We ran PBE0-D3(BJ) on the gas-phase reaction InMe3(PH3) → InMe3 + PH3 and found that its In-P distance to the leaving ligand in the reactant is 2.880 Å, its total Wiberg-Mayer bond order to the leaving ligand is 0.39, its relaxed force constant of the bond that breaks is 25 N/m, its Bader charge on the leaving ligand in the reactant is 0.09 e and its electronic dissociation energy to unrelaxed fragments is 44 kJ/mol.